First-principles data

crystal	space group	case	theory	remark	surface energy γ [J/m2]	measured
In3PAs2	P3m1, #156	(11-20) surface plane, film thickness 4.3 Å	PBEsol	-	0.49	-
CaAl2Si2	P-3m1, #164	(11-20) surface plane, film thickness 4.1 Å	LDA	doubtful: it includes the strain energy of another functional's geometry	1.10	-
W2MoSi6	C222, #21	(001) surface plane, film thickness 6.6 Å	r2SCAN	doubtful: it includes the strain energy of another functional's geometry	2.21	-
anti-Ruddlesden-Popper Ca4P2O	-	(100) surface plane, film thickness 6.7 Å	PBE+D4	doubtful: it includes the strain energy of another functional's geometry	1.04	-
NiIrSi2	Pmn2_1, #31	(100) surface plane, film thickness 5.2 Å	PBEsol	-	2.22	-
aluminium nitride (AlN)	Fm-3m, #225	(001) surface plane, film thickness 22.2 Å	PBE	doubtful: it includes the strain energy of another functional's geometry	1.25	-
Sc2VN3	P-3m1, #164	(10-10) surface plane, film thickness 5.2 Å	PBE	doubtful: it includes the strain energy of another functional's geometry	2.31	-
cubic rubidium tetrahydridoborate	F-43m, #216	(001) surface plane, film thickness 17.4 Å	PBEsol	-	0.12	-
ordered Sn0.5Ge0.5Se0.5Te0.5	R3m, #160	(11-20) surface plane, film thickness 8.5 Å	PET-MAD-S 1.6 (machine-learned potential)	-	0.28	-
half-Heusler ScAuSn	-	(110) surface plane, film thickness 4.6 Å	LDA	doubtful: it includes the strain energy of another functional's geometry	1.50	-
PbSn4Te5	I4/mmm, #139	(110) surface plane, film thickness 9.7 Å	SCAN	doubtful: it includes the strain energy of another functional's geometry	0.21	-
TiPtGe2	Pmn21	(100) surface, 3.7 Å film	PET-MAD-S 1.6 (machine-learned potential)	-	1.19	-
ordered Mg0.25Zn0.75O	Cm, #8	(010) surface plane, film thickness 6.5 Å	r2SCAN	-	1.25	-
SrCaSTe	R3m	(11-20) surface, 6.6 Å film	PW91	doubtful: it includes the strain energy of another functional's geometry	0.76	-
hexagonal zinc telluride	P6_3mc, #186	(10-10) surface plane, film thickness 11.3 Å	WC	doubtful: it includes the strain energy of another functional's geometry	0.36	ZnTe (F-43m): surface energy = 0.56 J/m² ((110) face, fracture energy, fracture experiments)
Ta2V3Si	P6_3/mmc, #194	(10-10) surface plane, film thickness 4.2 Å	PET-OMat-S (machine-learned potential)	-	2.69	-